When an O atom (bonded to 1 In and 3 Zn at 1.93 to 2.20 Å) in amorphous In-Ga-Zn oxide (In:Ga:Zn = 5:1:6) (defect-free, quenched sample 7) is calculated with LAK on r2SCAN geometries (remark: such values missed their lab check; a learned potential made the glass), the quadrupole coupling C_Q of ¹⁷O is 2.18 MHz.